DFT results

formula	symmetry	system	functional	remark	result
amorphous phase of In-Ga-Zn-O with 1:1:2 cation stoichiometry	-	O atom (bonded to 2 In, 1 Ga and 1 Zn; 2.65 Å from the defect) at interstitial H (charge -1; as H on metal; nearest metals Zn at 1.5 Å, In at 2.0 Å, In at 3.3 Å, Zn at 3.6 Å and In at 3.7 Å)	r2SCAN meta-GGA	such values missed their lab check; a learned potential made the glass; usually not the lowest form at this charge; includes a lasting rearrangement of the glass	nuclear quadrupole coupling constant C_Q of ¹⁷O 3.44 MHz; quadrupolar asymmetry parameter η$_Q$ 0.29
Pt$_2$Al	Pnma	r2SCAN structure, axes b < a < c	r2SCAN + spin-orbit coupling	-	ballistic conductance per unit area across the (111) plane 0.445 ×10¹⁵ S/m²
gaseous Mo(OAc)3⁻	-	quintet, anion of: tris(acetato)molybdenum	ωB97X-D3(BJ)	-	Mo Hirshfeld charge 0.51 e; least positive Hirshfeld charge on one acetato ligand -0.54 e; most positive Hirshfeld charge on one acetato ligand -0.43 e; Hirshfeld spin population on the Mo atom 3.57; lowest Hirshfeld spin population on one acetato ligand 0.14; highest Hirshfeld spin population on one acetato ligand 0.15
amorphous Al$_2$O$_3$ with 7.2×10¹⁴ OH/cm²	-	reaction [C8H17S]* + Mo(CO)6 → [C8H17S]Mo(CO)5* + CO at a full inhibitor layer of 1-octanethiol (bound by OctSH + OH* → C8H17S* + H2O; 4.5 per nm²), less one molecule per cell,, 1.11 nm² cell	rev-vdW-DF2//r2SCAN+rVV10	not checked against measurements; one patch of a glass that a learned potential made; the slab has a lower form	energy of the adsorbed products relative to the separated reactants 0.99 eV; ΔE$_{rxn}$ (separated reactants → separated products) 1.12 eV
bare Ru(0001)	-	reaction [C5H14NSi]* + Hf(OtBu)4 → OtBu* + [C5H14NSi]Hf(OtBu)3* (Hf(OtBu)4 = tetrakis(tert-butoxo)hafnium) at a full inhibitor layer of (dimethylamino)trimethylsilane (bound by SiMe3(NMe2) → SiC5H14N* + ½ H2; 1.9 per nm²), 1.57 nm² cell, gas at 10 Pa	transition-state theory on optB88-vdW//r2SCAN+rVV10	not checked against measurements; a structure isn't fully relaxed; from a constrained structure, not a true saddle; the final products' energy is unknown; with estimated vibrations	log10(net TOF / s⁻¹) at 150 °C, without competing reactions -24.8; log10(net TOF / s⁻¹) at 250 °C, without competing reactions -21.1; log10(net TOF / s⁻¹) at 350 °C, without competing reactions -18.5
m-ZrO$_2$($\bar{1}$11) fluorinated to 18.0 F per nm²	-	reaction Zr(C2H5)* + F* + C2H6(g) → Zr(C2H5)2* + HF(g) at a top Zr atom (originally bonded to already come out onto the surface, 6.4 Å from its site, and has 6 F), in a rebuilt form of the surface, 1.33 nm² cell	r2SCAN+rVV10	not checked against measurements; includes a rearrangement of the surface; the surface has many rebuilt forms, and lower ones may exist; the surface is metastable, as it has a lower form	reaction energy of the ligand's uptake 2.70 eV
extra Cu atom in fluorosilicate glass (SiOF) with 7% F	-	charge 0, mean over cells' lowest sites	r2SCAN meta-GGA	this method missed its lab check; the glass is a bond-switching model	distance between Cu and the closest atom 2.19 angstrom
gaseous Ti(NMe2)3	-	-	PBE0-D3(BJ)	-	d(Ti-N), centre to ligand 1.912 angstrom; IAO net atomic charge on the central titanium atom 1.12 e; QTAIM atomic charge q(Ti) at the central atom 1.73 e
TiC	Fm-3m	Cu migration by the vacancy mechanism, on Ti's site, paired with a vacancy of Ti, rich limits set by the pure elements or spontaneous vacancies, ignoring other compounds	RPBE on r2SCAN geometries	the same calculation in r2SCAN missed its lab check; a lower path may be missing; diffusion in real samples may be far faster	Q with thermal equilibrium vacancies (Ti-rich limit) 6.01 eV; Q with thermal equilibrium vacancies (C-rich limit) 5.51 eV
MoO(NH$_3$)(OH) adsorbate on the mixed molybdenum/nitrogen termination of beta-Mo$_2$N(001)	-	-	rev-vdW-DF2	this method missed its lab check	formation energy relative to Mo(s), NH$_3$(g), H$_2$O(g) and H$_2$(g) -3.06 eV
Rh adlayer on MnP-structured RhSi(011), Si-terminated, indexed in the b < a < c axis setting	-	1.58 nm² cell	optB88-vdW//rev-vdW-DF2	not checked against measurements; the surface itself rearranges	mean formation energy per adsorbate at 12.6 per nm², against Rh(s) 0.30 eV; mean formation energy per adsorbate at 17.7 per nm², against Rh(s) 0.29 eV; mean formation energy per adsorbate at 20.2 per nm², against Rh(s) 0.30 eV
CH$_3$NCH$_2$ on Hf/N-terminated HfN(100)	-	-	r2SCAN+rVV10//rev-vdW-DF2	the same calculation in rev-vdW-DF2 missed its lab check; the program warned about an electronic state	ΔE$_{ads}$ (negative for stable adsorption) -2.43 eV; reaction energy to form it from the gases CH$_4$, NH$_3$ and H$_2$ 1.06 eV
Nb$_4$V$_2$Si$_5$	Ibam	r2SCAN structure, axes c < a < b	r2SCAN + spin-orbit coupling	-	a-axis ρ₀λ figure of merit in the constant-mean-free-path approximation 19.3 ×10⁻¹⁶ Ω m²; ρ₀λ product along b (constant mean free path approximation) 31.2 ×10⁻¹⁶ Ω m²; ρ₀λ product along c (constant mean free path approximation) 16.3 ×10⁻¹⁶ Ω m²; constant-mean-free-path ρλ (harmonic mean over the three principal axes) 20.6 ×10⁻¹⁶ Ω m²
an extra Al atom in amorphous W64B20N16	-	relaxed from the largest voids, mean over sites	r2SCAN meta-GGA	a learned potential made the glass	Al Bader charge at the local minimum 2.27 e; Al Bader volume at the local minimum 4.1 Å^3; on-site magnetic moment of aluminum in its relaxed configuration 0.0 μB; distance from Al to its nearest neighbor at rest 1.91 angstrom
a-In-Ga-O (cation ratio In:Ga = 1:1)	-	In atom (bonded to 6 O at 2.17 to 2.30 Å), defect-free, quenched sample 2	HSE06 on r2SCAN geometries	such values missed their lab check, which had only other elements; a learned potential made the glass	¹¹⁵In quadrupole coupling C_Q (eQV_zz/h) 201 MHz
CCCC(a) → CCC(a) + C(a) on the iridium (111) surface	-	-	harmonic transition-state theory on rev-vdW-DF2	this method missed its lab check on barriers	log10 of the rate constant of the forward reaction in s⁻¹ at 200 °C 2.4; log10 of the rate constant of the forward reaction in s⁻¹ at 300 °C 4.3; log10 of the rate constant of the forward reaction in s⁻¹ at 400 °C 5.6; log10 k$_b$ (s⁻¹ per site, unit coverages) at 300 °C 0.0
α-cristobalite SiO2(101) with 4.9 single silanols per nm²	-	O atom (in a molecule with no bond to the surface; bonded to H and C; donating an H bond to O) of intact adsorbed EtCOOH, coverage 0.61 per nm²	r2SCAN ΔSCF on r2SCAN+rVV10 geometries	its lab check passed, but had no case like this	O 1s core-level binding energy (CLBE, from the surface's pre-adsorption vacuum level, aligned to one measured peak) 539.33 eV; E$_B$(O 1s) − E$_B$(substrate O 1s) 1.36 eV; initial-state contribution to the substrate-referenced oxygen 1s binding-energy shift 0.99 eV; screening component of the substrate-referenced oxygen 1s binding-energy shift 0.37 eV
O-site F dopant in a-Ga$_2$O$_3$	-	at an O site originally bonded to Ga at 1.79 Å, Ga at 1.86 Å, Ga at 1.98 Å, Fermi level at the conduction band minimum, against ½F2 and ½O2	HISS	a learned potential made the glass; not checked against measurements; one site in one model; the ion has left its site, so it's more like an interstitial near a neutral vacancy	energy of formation for charge state -1 0.24 eV
4H-SiC	-	complex formed by P on the Si site and a H interstitial, on the quasi-cubic site of Si, net spin 0 μB at charge +2 and 1 μB at charge +1, in a metastable form at charge +1	HSE06 + one-dimensional multiphonon theory	one charge is never the lowest (negative U); it has rearranged away from the named sites; the pair isn't bound at some charges; one vibration describes it poorly; from an extrapolated curve; near or past the s-wave limit, so it only shows fast capture; such values missed their lab check badly, and real capture can be far faster	electron capture cross section by direct multiphonon emission at 300 K for the defect in charge state +2 1.7e-12 cm²; electron capture cross section by direct multiphonon emission at 150 K for the defect in charge state +2 3.4e-12 cm²; electron capture cross section by direct multiphonon emission at 450 K for the defect in charge state +2 1.1e-12 cm²; C$_n$ (300 K, direct multiphonon capture, defect charge q = +2 before capture) 3.3e-05 cm³/s; E$_a$ of the electron capture cross section around 300 K, defect initially in charge state +2 -0.03 eV
free pair of neutral rubidium and tungsten atoms	-	lowest electronic state found, classical scattering by the repulsive part of the potential, by centre-of-mass energy	scalar-relativistic MP2	not checked against measurements; less sure, as one determinant describes the pair poorly	MTCS at 100 eV 5.07 Å²; MTCS at 300 eV 3.24 Å²; MTCS at 1000 eV 1.82 Å²
single Ru adatom on Ta(110) with Cr in a quarter of its top layer	-	-	RPBE	not checked against measurements; the added element's arrangement is assumed	adatom migration barrier for hopping in the most favorable direction 1.053 eV; activation energy for adatom exchange with a surface atom 1.048 eV
thermal ALD of Ni2Si on Ni-terminated δ-Ni2Si(100) (axes b < a < c) from NiCp2, then Si2H6	-	doses: 10 Pa for 2 s then 100 Pa for 10 s, with 5 s purges	a mean-field microkinetic model on rev-vdW-DF2 (worse than guessing on published processes)	this model missed its lab check; the model has no sink for the precursor's carbon, so any that stays limits growth; saturation is unsure, as dense layers rebuild the surface; no growth of Ni2Si, with solid C favoured; that may be false, as this functional puts deposition too far uphill	net Ni growth per cycle at 300 °C 0.00 atoms/nm²; net Si growth per cycle at 300 °C 0.00 atoms/nm²; net Ni growth per cycle at 400 °C 0.00 atoms/nm²; net Si growth per cycle at 400 °C 0.00 atoms/nm²
the gas-phase dissociative electron attachment e⁻ + n-C6H14 → CH3CHCH2CH2CH2CH3⁻ + H	-	parent molecule: hexane	CCSD(T)//ωB97X-D3(BJ)	not checked against measurements	thermochemical threshold E$_{th}$(0 K) 4.25 eV
hydroxylated monoclinic HfO$_2$(001) with 7.6 bridging OH/nm²	-	reaction O-Hf(NEtMe)3* + H2O → O-Hf(NEtMe)2(OH)* + HNEtMe (co-reactant's ligand exchange; following O-H* + Hf(NEtMe)4 → O-Hf(NEtMe)3* + HNEtMe; the grafted Hf is bonded to two O and one OH of the surface), 1.06 nm² cell	r2SCAN+rVV10	this method missed its lab check on barriers; a higher saddle may lie on the way; the barrier may be largely the molecule's release from another site	ΔE‡ (from the adsorbed state) 0.90 eV; apparent activation energy (TS relative to the separated reactants) -0.10 eV; ΔE‡_rev (adsorbed products) 1.07 eV